Computed values

- Ti<sub>2</sub>CN [I4<sub>1</sub>/amd, #141], substitutional Cu on the C site (Cu<sub>C</sub>), alloy with an ordered atomic arrangement: RPBE on r2SCAN geometries (remark: not checked against measurements) solution energy (against bulk Cu and diamond) 3.96 eV
- interstitial Ir in amorphous HfSiO<sub>4</sub>, charge +1, Fermi level at the gap centre, ⟨lowest-energy site⟩ averaged over the simulation cells: r2SCAN+rVV10 on r2SCAN geometries (remark: not checked against measurements; a learned potential made the glass) solution energy (against bulk Ir) 3.44 eV, solution energy (against a free Ir atom) -4.14 eV
- pentatitanium trisilicide [P6<sub>3</sub>/mcm, #193], substitutional Sn on the Si site (Sn<sub>Si</sub>), Δμ<sub>i</sub> ≤ 0 and vacancy E<sub>f</sub> ≥ 0 as the only bounds on the rich limits, no limits from other compounds: optB86b-vdW on r2SCAN geometries (remark: not checked against measurements) solution energy (Ti-rich, Sn from bulk Sn) -0.61 eV, solution energy (Si-rich, Sn from bulk Sn) 1.45 eV
- interstitial Rh atom in fluorinated silicate glass (SiOF) containing 7% F, charge state 0, averaged over the lowest-energy site in each cell: HSE06 on r2SCAN geometries (remark: not checked against measurements; the glass is a bond-switching model) solution energy (against a free Rh atom) -0.57 eV